r2SCAN+rVV10 predicts that a surface O atom (bonded to Al, and to Hf of the adsorbate; 2.1 Å above the adsorbate-free surface's top heavy atom) beside the adsorbed product of the step HfCl3* → HfCl2* + Cl* (earlier: HfCl4 dissociates at its bond to Cl) on pristine (0001) facet of α-phase Al2O3 (coverage 0.73 per nm²) (remark: the product may have lower forms) has an internuclear distance of the oxygen-aluminum bond of 1.75 angstrom and a substrate–adsorbate bond distance d(O–Hf) of 1.91 angstrom.